DFT results

Crystal, System, Functional, Quadrupole coupling constant e²qQ/h of ⁷⁵As [MHz], Asymmetry parameter of the electric-field-gradient (EFG) tensor, ∫(ρ↑ − ρ↓) dV over the atom's Voronoi cell [electrons], s-orbital spin population in the atom's PAW sphere [electrons], PAW-sphere p spin population of the atom [electrons], d-orbital spin population in the atom's PAW sphere [electrons]
GaAs, "vanadium substitutional on gallium, charge 0, spin 1, about Td symmetry, nucleus: As with 3 Ga at 2.45 to 2.46 Å and 1 V at 2.47 Å, 2.47 Å from the atom with the most spin, mean of 4 alike", HSE, -79.4, 0.00, -0.052, -0.006, -0.043, 0.005